Computed values

Calculations on the Cu_Al–Ti_Al defect pair in Al (aluminum) (space group Fm$\bar{3}$m) (108-site supercell) with r²SCAN yield a Cu-Ti distance (in the most stable configuration found) of 4.85 Å.